InCl3 adsorption on Si(100)-2×1 with a single H on each atom of every dimer, intact molecule, surface coverage 0.85 nm^-2 by r²SCAN+rVV10 (remark: at best metastable, as a reacted form is lower in r2SCAN+rVV10) => shortest bond from adsorbate In to surface H 2.00 Å, largest change in In-Cl bond length on adsorption 0.034 Å